Calculated properties

Q: What does r²SCAN+rVV10 give for SiMe3Cl adsorbed on InP(100)-(2×2), ending in P dimers with one H each (coverage 0.72 per nm², intact)?
A: The smallest interatomic distance between non-bonded adsorbate Cl and surface In atoms is 3.48 Å and the largest Δr(Si–Cl) upon adsorption is 0.026 Å.